r2SCAN predicts that YAgSnS4 in Imma has a S 3p orbital occupancy per atom of 4.7 and a centroid of the occupied S 3p PDOS (E$_{VBM}$ = 0) of -2.41 eV.

r2SCAN gives Sc$_{2}$ZrPt in Cmcm a Sc atomic magnetic moment μ(Sc) of 0.06 Bohr magnetons, a Zr atomic magnetic moment μ(Zr) of 0.08 Bohr magnetons and a Pt atomic magnetic moment μ(Pt) of 0.03 Bohr magnetons.

r2SCAN predicts that Eu$_{3}$U$_{2}$O$_{10}$ in C2/m has a V/N of 13.1 Å3/atom.

r2SCAN+rVV10 shifted to the HSE06 gap predicts that SrGdAgSe$_{2}$S in Cmcm has a n(0) of 2.57, an ε$_{∞}$ of 6.60, a RI at 589 nm of 2.77, a long-wavelength birefringence of 0.047, an optical anisotropy Δn (589 nm) of 0.067 and a threshold energy for direct absorption of 1 per micrometer of 2.70 eV.

r2SCAN+rVV10 predicts that Ba$_{3}$P in R-3m has a DOS at the Fermi level of 0.18 per eV per atom.

r2SCAN predicts that Na3LiTi2F12 in P-421c has a V/N of 12.9 Å3/atom.

r2SCAN gives ScZrZn4 in F-43m a Sc atomic magnetic moment μ(Sc) of 0.53 Bohr magnetons and a Zr atomic magnetic moment μ(Zr) of 0.66 Bohr magnetons.

r2SCAN predicts that YRuPd$_{2}$B in P4/mmm has an average Bader volume per Y atom of 13.8 Å3, an average Bader volume per Ru atom of 18.6 Å3, an average Bader volume per Pd atom of 18.1 Å3 and an average Bader volume per B atom of 6.9 Å3.

r2SCAN+rVV10 gives Tl$_{2}$ThPuSe$_{4}$ in P2/m an absolute local spin moment on Pu including SOC of 5.00 Bohr magnetons.

r2SCAN+U predicts that Na$_{2}$ZnMnO$_{4}$ in P2/m has a theoretical energy band gap of 0.94 eV.

r2SCAN+U predicts that Eu$_{2}$CrO$_{3}$ in Immm has a Eu-site V$_{zz}$ of -4.16 ×10²¹ V/m², a η$_{Q}$(Eu) of 0.32, a Eu NQCC (absolute value) of 90.9 MHz, a maximum europium nuclear quadrupole resonance (NQR) frequency of 26.7 MHz, a Cr-site V$_{zz}$ of 4.82 ×10²¹ V/m² and a η$_{Q}$(Cr) of 0.69.

r2SCAN+U+rVV10 gives Mn$_{3}$Sb$_{2}$O$_{4}$I$_{4}$ in Cmce a shortest Sb–O distance of 1.95 Å, a shortest Mn–O distance of 2.00 Å and a shortest Mn–I distance of 2.90 Å.